Calculated properties

Task: estimate the PBEsol result for AgMnRhSn (F-43m).
Answer: formation enthalpy -0.06 eV/atom

Task: estimate the r²SCAN result for CMoSiZr (R3m) (P = 3 GPa).
Answer: lattice parameter a 3.251 Å, lattice constant c 18.77 Å, density 6.590 g cm⁻³, ⟨dNN⟩ 2.293 Å and mean distance between the zirconium site and the 3 closest atoms 2.275 Å

In the lab, O3TiZn (R-3) shows a band gap of 3.1 eV.
Q: What does DD-RSH-CAM give for ilmenite-type O3TiZn (R-3) (R-3 site ordering, fraction of unlike pairs = 25%)?
A: The computed Eg is 5.98 eV.

Q: What does HSE06+BSE give for BaO6SbSrY (I-4)?
A: The binding energy Eb of the lowest-energy direct exciton is 0.764 eV and the refractive index n at 589 nm with electron-hole interaction is 2.009.

Task: estimate the SevenNet-0 (machine-learned potential) result for Cr6HfN8Zr (Fmmm) (remark: not the ground state).
Answer: lowest optical-branch frequency at the BZ center (negative for an imaginary mode) -120.5 cm^-1

Task: estimate the PET-OMat-S (machine-learned potential) result for Au7V5 (C2/m).
Answer: lowest optical-branch frequency at the BZ center (negative for an imaginary mode) 58.35 cm^-1

Task: estimate the HSE06 result for GeSe6Sn2 (P-3m1).
Answer: computed direct gap Eg,dir 1.058 eV

Task: estimate the PBEsol result for FeHfMnNb (F-43m).
Answer: C44 61.66 GPa, VRH Poisson's ratio 0.321, vL (polycrystal) 5.459 km/s, speed of sound (shear waves, polycrystal) 2.801 km/s and elastic Debye temperature θD 383.8 K

Q: What does rSCAN give for Fe2Pt6CuAg (Cm)?
A: The net spin moment is 0.82 μ_B/atom.

Q: What does HSE06+D3(BJ) give for C8H18N2O4 (C2/m) (P = 4 GPa)?
A: The computed Eg is 6.62 eV.

Task: estimate the MS0 result for Ag2GeSSe2 (Cmc21) (under biaxial strain of +2.4% in the (001) plane).
Answer: computed Eg 0.54 eV

Task: estimate the HSE06 result for Al2As2In3P3 (R3m) (P = 1 GPa).
Answer: computed Eg 1.55 eV